Computed values

K₂Li₂SnTe₄ [Fmm2, #42] was studied in HSE06 hybrid DFT, where its calculated smallest direct gap equals 1.967 eV.

Within DFT (PBEsol), Sr₂ZnO₂Br₂ [C2/m, #12] is found to have a mean electronic relative permittivity of 3.885 and a long-wavelength refractive index (mean over directions) of 1.971.

Within PBEsol+D3, GaBP2 [P-4m2] is found to have a hole mass (harmonic mean over directions) of 0.244 m_e.

Within r2SCAN meta-GGA, HfZrMoRh [P4mm, #99] (at 6 GPa) is found to have a density of states within about 0.2 eV of the Fermi level of 0.773 states/eV per atom and a mean Fermi velocity of 3.511 10⁵ m/s.

Within DFT-LDA, InGaAl₂N₄ [P4̄2m, #111] is found to have a calculated smallest direct gap of 2.079 eV.

Within HSE06 hybrid DFT, Li3AgTe [P63/m] (remark: without LO-TO splitting) is found to have a top optical phonon of 335 cm⁻¹.

WCu3 [Pmm2] (on the lattice of WAl3) was studied in r2SCAN meta-GGA, where its density of states within about 0.2 eV of the Fermi level equals 0.706 states/eV per atom, its mean Fermi velocity equals 3.033 10⁵ m/s, its Drude plasma energy (mean over directions) equals 3.892 eV and its resistivity times mean free path, ρλ (mean over directions) equals 12.90 10⁻¹⁶ Ω m².

Within MS1, AgLaYAl [F4̄3m, #216] is found to have a calculated band gap of 0.0 eV.

Within DFT (PBEsol), In₂SnGeTe₄ [P2/m, #10] is found to have a bulk modulus of 49 GPa.

Within HSE06 hybrid DFT, VW4 [R-3m] (remark: doubtful: it includes the strain energy of another functional's geometry) is found to have an energy of formation of -0.1 eV per atom.

Within PET-OMat-S (machine-learned potential), SrCaSc₄O₈ [F4̄3m, #216] ((110)-plane biaxial strain: +1.5%) is found to have a lowest optical phonon at the zone centre (negative if imaginary) of 129.5 cm⁻¹.

Within SevenNet-0 (machine-learned potential), magnesium antimonate (MgSb₂O₆) [P3̄1m, #162] is found to have a bulk modulus of 106 GPa.

Within PET-OMat-S (machine-learned potential), Pd₄Al₃ [Immm, #71] is found to have a lowest optical phonon at the zone centre (negative if imaginary) of 56.48 cm⁻¹.

Within HISS, SrRhGa [P4/nmm, #129] ((001)-plane biaxial strain: -1.5%) (remark: without LO-TO splitting) is found to have a top optical phonon of 253 cm⁻¹.

Within DFT (PBEsol), In₂Ga₂Al₃As₇ [R3m, #160] is found to have a shear modulus (Hill average) of 35.64 GPa, a Young's modulus (Hill average) of 90.52 GPa, an elastic constant C11 of 118.4 GPa, an elastic constant C12 of 41.04 GPa and an elastic constant C13 of 35.06 GPa.

Within DFT (PBEsol), Nb₂W₂C₃ [R3m, #160] (remark: without LO-TO splitting) is found to have a top optical phonon of 694 cm⁻¹.

TiHf₂B₆ [P6/mmm, #191] was studied in mBEEF, where its volume equals 9 Å³ per atom.

ScTiCo₄ [F4̄3m, #216] was studied in HSE06 hybrid DFT, where its calculated band gap equals 0.0 eV.

Within HLE17, ordered Ge₀.₂Si₀.₈C [I4̄, #82] is found to have a hole mass (harmonic mean over directions) of 0.487 m_e.

ordered Rb₀.₅K₀.₅Br [Fm3̄m, #225] was studied in RPA@r²SCAN, where its energy of formation equals -2.1 eV per atom.

Within PET-OMAD-S (machine-learned potential), CdZn₂SSe₂ [Cm, #8] is found to have a volume of 23 Å³ per atom.

Within SevenNet-l3i5+D3(BJ) (machine-learned potential), Na6OS2 [P-3m1] is found to have an elastic constant C44 of 26.97 GPa, a Poisson's ratio (Hill average) of 0.234, a longitudinal speed of sound in a polycrystal of 5.474 km/s, a transverse speed of sound in a polycrystal of 3.226 km/s and an elastic Debye temperature of 407.0 K.

Within DFT (PBEsol), CsRbAu₂Cl₂F₄ [Cm, #8] is found to have a volume of 26 Å³ per atom.

ScV₃N₄ [Cmmm, #65] was studied in DFT (PBEsol), where its energy of formation equals -1.4 eV per atom.

Within MACE-MPA-0 (machine-learned potential), Zr₂SSeTe₂ [Imm2, #44] is found to have a volume of 30 Å³ per atom.

Within HSE06 hybrid DFT, InAl₂GaBAs₅ [Cm, #8] (+3% (001) biaxial strain, out-of-plane dimension fixed) is found to have a mean distance to the nearest neighbour of 2.370 Å, a shortest distance from Al to its first shell of neighbours of 2.462 Å and a longest distance from Al to its first shell of neighbours of 2.552 Å.

Within DFT (PBEsol), ScTaO4 [C2/c] is found to have a mean distance from the Sc site to its 8 nearest neighbours of 2.230 Å.

Within DFT (PBEsol), YSH [P63/mmc] (+2% biaxial strain in the (11-20) plane, other dimensions held) is found to have a lowest optical phonon at the zone centre (negative if imaginary) of 118.9 cm⁻¹.

Within DD-r²SCANH, chalcopyrite silver gallium disulfide is found to have a calculated smallest direct gap of 2.627 eV. As measured, AgGaS2 (I-42d) has a band gap of 2.62 eV (298 K).

Within DFT (PBEsol), Cd3PBr2Cl [Pm] is found to have a density of 4.162 g/cm³, a mean distance to the nearest neighbour of 2.542 Å, a lattice constant a of 7.020 Å, a lattice constant b of 4.359 Å, a lattice constant c of 7.347 Å and a β of the conventional cell of 90.09 °.

Within PET-OMat-S (machine-learned potential), Zr₂TiNbN₄ [P3m1, #156] is found to have an energy of formation of -1.5 eV per atom.

Within MACE-MPA-0 (machine-learned potential), NaMnSb [P4/nmm, #129] (uniaxially strained by -0.5% along [100]) is found to have a highest zone-centre vibration of the computed cell of 179.5 cm⁻¹, an energy relative to the unstrained cell of 0.079 meV/atom and a uniaxial stress, positive in tension of -0.188 GPa.